We ran MACE-MPA-0 (machine-learned potential) on ordered In0.75Ga0.25P0.25Sb0.75 in Cm, monoclinic and found that its bulk elastic modulus is 44 GPa.
When MnCoB4 in Pmm2, orthorhombic is calculated with PET-OMat-S (machine-learned potential), the bulk elastic modulus is 276 GPa.